First-principles data

When double perovskite Cs2AgAsCl6 [Fm-3m] (on the lattice of Cs2AgSbCl6) is calculated with GW (G0W0 from HSE06), the theoretical band gap is 2.84 eV. When Co3Ni [I4/mmm] (-1% uniaxial strain along [110]) is calculated with r²SCAN, the net moment is 1.53 μB/atom.